First-principles data

crystal; space group; theory; theoretical offset of the absorption onset above the band gap [eV]; direct-transition absorption onset at α = 10 × 10⁴ cm⁻¹ [eV]; absorption coefficient at 589 nm from direct transitions [per μm]; ideal solar cell efficiency for a 0.5 μm thick absorber with direct absorption only [%]
MoZrSr2O6; P21/c; r2SCAN+U shifted to the HSE06 gap; 0.36; 1.84; 2.3; 13.9
PbBaCs2Sb2; Pmc21; r2SCAN shifted to the HSE06 gap + spin-orbit coupling; 0.31; 1.69; 24; 10.2